Simulation summary

We ran HSE06 on As1 Ga1 H1 I1 (P3m1, no. 156) and found that its computed least direct gap is 1.07 eV and its computed band gap with spin-orbit coupling is 0.74 eV.
When Sb1 Te4 Y5 (I4/mmm, no. 139) is calculated with r2SCAN, the shear modulus is 26 GPa and the Young's modulus is 68 GPa.
We ran Boltzmann equation in r²SCAN on pyrochlore lanthanum hafnate (temperature: 300) and found that its mean lattice thermal conductivity at 300 K by the Boltzmann equation in r2SCAN is 3.01 W/(m K), its lattice thermal conductivity in r2SCAN at 300 K in the worst direction is 3.00 W/(m K), its ratio of the best direction's lattice thermal conductivity to the worst's at 300 K by the Boltzmann equation in r2SCAN is 1.00, its mean width of the phonons, as a share of their frequency, at 300 K by the Boltzmann equation in r2SCAN is 4.10 % and its share of the lattice thermal conductivity that is tunnelling between modes at 300 K by the Boltzmann equation in r2SCAN is 19.00 %.
We ran r²SCAN+rVV10 on Au1 K1 Na1 Sb1(010) surface (Pmmn, no. 59) and found that its ionization energy is 2.47 eV.
When Na4 Sb2 Sr1 (R-3m, no. 166) is calculated with HSE06+D3, the formation energy is -0.72 eV per atom.
When Cu3 O11 Ta3 Ti1 (C2221, no. 20) is calculated with r2SCAN, the density is 7.68 g/cm³, the energy above competing phases is 53 meV/atom and the cohesive energy is 6.40 eV/atom.
We ran an independent-particle absorption spectrum (r²SCAN, shifted to HSE06's gap) on HfTi5O12 (Cmmm) and found that its computed height of the onset of absorption above the band gap is 0.52 eV, its birefringence at 589 nm is 0.206 and its refractive index at 589 nm is 2.47.
We ran r2SCAN on Ca2 Hf1 O6 Ta1 (P21/c, no. 14) and found that its largest atomic moment is 0.26 μB, its magnetisation is 0.00 T, its size of the spin polarisation at Fermi level is 0.00 % and its lead of parallel spins over the best other order is -16 meV per magnetic atom.
We ran r2SCAN on Mo3Si2 (P4/mbm) and found that its volume is 14.2 Å³ per atom.
We ran G0W0@r²SCAN (with r²SCAN's spin-orbit coupling added) on S6 Si1 W2 (P-3m1, no. 164) and found that its computed least direct gap by G0W0 with spin-orbit coupling is 1.80 eV and its computed excess of the least direct gap over the band gap by G0W0 with spin-orbit coupling is 0.55 eV.
We ran r2SCAN on Cs3AgAl4O8 (P-1) (temperature: 300) and found that its lattice thermal conductivity along c at 300 K by the Boltzmann equation in r2SCAN is 1.50 W/(m K).
When Re4 Ti1 W3 (Im-3m, no. 229) is calculated with r2SCAN, the shear modulus is 165 GPa and the Young's modulus is 425 GPa.
When SrAl2Ge2As2 (R-3m) is calculated with r²SCAN+rVV10, the shear modulus is 47 GPa and the Young's modulus is 113 GPa.
We ran Boltzmann equation in r²SCAN on copper(I) sulfide (P43212, no. 96) (temperature: 300) and found that its mean lattice thermal conductivity at 300 K by the Boltzmann equation in r2SCAN is 1.11 W/(m K), its lattice thermal conductivity in its worst direction at 300 K by the Boltzmann equation in r2SCAN is 0.91 W/(m K), its ratio of the best direction's lattice thermal conductivity to the worst's at 300 K by the Boltzmann equation in r2SCAN is 1.33, its mean width of the phonons, as a share of their frequency, in r2SCAN at 300 K is 6.2 % and its share of the lattice thermal conductivity that is tunnelling between modes in r2SCAN at 300 K is 20 %. When Cu2S (phase not stated) is measured, the thermal conductivity is 0.00418 W/(cm K) (293.2 K, electrical conductivity 370 S/cm).
When Al4 Li5(01-11) surface (P-3m1, no. 164) is calculated with r2SCAN, the surface energy is 0.86 J/m².
We ran r2SCAN on Co1 Ge2 Na1 O6 (P-31m, no. 162) (temperature: 300) and found that its lattice thermal conductivity in its best direction at 300 K by the Boltzmann equation in r2SCAN is 22.04 W/(m K), its mean lattice thermal conductivity with one isotope of each element at 300 K by the Boltzmann equation in r2SCAN is 15.64 W/(m K), its share of the heat-carrying phonons' scattering that is by four-phonon collisions at 300 K by the Boltzmann equation in r2SCAN is 11.1 %, its free path beyond which half of the heat is carried at 300 K by the Boltzmann equation in r2SCAN is 36.8 nm, its lattice thermal conductivity along a at 300 K by the Boltzmann equation in r2SCAN is 22.04 W/(m K) and its lattice thermal conductivity along b at 300 K by the Boltzmann equation in r2SCAN is 22.04 W/(m K).
We ran AMSET without the carriers' screening of phonons (r²SCAN's bands fitted to HSE06's, with spin-orbit coupling) on Ge2 Te3 (P-31m, no. 162) (temperature: 600, bands: hse06, carriers: electrons, doping: 19) and found that its Seebeck coefficient with 10¹⁹ electrons per cm³ at 600 K by AMSET is -290 μV/K.
When F3 H1 Mn2 (P2/m, no. 10) is calculated with r²SCAN+U, the largest atomic moment is 4.25 μB, the magnetisation is 0.00 T and the lead of parallel spins over the best other order is -29 meV per magnetic atom.
When C4 N3 Ti2 V5 (R-3m, no. 166) (spin-orbit: if heavy) is calculated with r2SCAN, the phonon-limited resistivity at 300 K along the best direction in r2SCAN, with any correction for spin-orbit coupling is 64.73 μΩ cm, the ratio of the highest to the lowest resistivity by direction in r2SCAN, with any correction for spin-orbit coupling is 4.10, the phonon-limited resistivity at 77 K by Ziman's formula in r2SCAN, with any correction for spin-orbit coupling is 5.44 μΩ cm, the rise of the phonon-limited resistivity with temperature at 300 K is 0.466 % per K, the Drude lifetime of the electrons at 300 K in r2SCAN, with any correction for spin-orbit coupling is 13.2 fs and the plasma energy in r2SCAN, with any correction for spin-orbit coupling is 2.07 eV.
We ran r2SCAN on Cu1 H2 Pd4 (I4/m, no. 87) and found that its formation energy is -0.06 eV per atom.
When wurtzite ZnO (P63mc) is calculated with strained cells' levels (r²SCAN, without spin-orbit coupling), the electrons' deformation potential is 3.9 eV.
When cinnabar-type mercury selenide (P3221, no. 154) is calculated with PBEsol, with the gap widened to HSE06's, the electronic permittivity with the gap widened to HSE06's is 10.0 and the static permittivity with the gap widened to HSE06's is 28.0.
When perovskite calcium ferrate(IV) (Pnma, no. 62) is calculated with r2SCAN, the volume is 10.5 Å³ per atom.
We ran Boltzmann transport with scattering in proportion to the density of states (r²SCAN's bands fitted to HSE06's, with spin-orbit coupling) on Hf1 Se1 (P-6m2, no. 187) and found that its Seebeck coefficient without doping at 300 K, with scattering in proportion to the density of states is 69 μV/K, its Seebeck coefficient with 10²⁰ electrons per cm³ at 300 K, with scattering in proportion to the density of states is 88 μV/K and its Seebeck coefficient with 10²⁰ holes per cm³ at 300 K, with scattering in proportion to the density of states is -11 μV/K.
We ran r²SCAN+rVV10 on the (101) surface of AgGaTe2 (I-42d) and found that its surface energy is 0.44 J/m².
We ran PBEsol against the same mixture on B6 Dy2 Ni3 (Cmmm, no. 65) (compare: mixture) and found that its energy in PBEsol above the mixture of its competing phases is -8 meV per atom.
When Cd6 Nd2 S9 (P-31m, no. 162) (gap: G0W0, wavelength: 193, period: 100, width: 30, height: 150) is calculated with r²SCAN with the gap of G0W0@r²SCAN, with independent particles, the film's refractive index n at 193 nm is 2.34 and the film's extinction coefficient k at 193 nm is 1.21.
We ran linear response in r²SCAN on Hf1 Li2 Mg1 N8 Y2 Zr3 (P3m1, no. 156) and found that its electron-phonon coupling λ in r2SCAN is 0.38.
When Nb3 O6 Y1 (P63/mcm, no. 193) is calculated with r2SCAN, the density is 6.03 g/cm³, the energy above competing phases is -27 meV/atom and the cohesive energy is 7.04 eV/atom.
We ran r2SCAN on Ge1 In2 Li1 Sb1 (I212121, no. 24) (no spin) and found that its formation energy is -0.28 eV per atom.
When Ga1 Se1 Si1 (R-3m, no. 166) (temperature: 300) is calculated with r²SCAN+rVV10, the lattice thermal conductivity in r2SCAN with dispersion forces at 300 K in the best direction is 33.6 W/(m K), the mean lattice thermal conductivity with one isotope of each element at 300 K by the Boltzmann equation in r2SCAN is 25.30 W/(m K), the share of the heat-carrying phonons' scattering that is by four-phonon collisions at 300 K by the Boltzmann equation in r2SCAN is 10.0 %, the free path beyond which half of the heat is carried at 300 K by the Boltzmann equation in r2SCAN is 158.2 nm, the lattice thermal conductivity along a at 300 K by the Boltzmann equation in r2SCAN is 33.61 W/(m K) and the lattice thermal conductivity along b at 300 K by the Boltzmann equation in r2SCAN is 33.61 W/(m K).
We ran Boltzmann equation in r²SCAN+rVV10 on Au1 Mn3 Te4 Tl1 (Ima2, no. 46) (temperature: 300) and found that its mean width of the phonons, as a share of their frequency, at 300 K by the Boltzmann equation in r2SCAN is 12.94 %.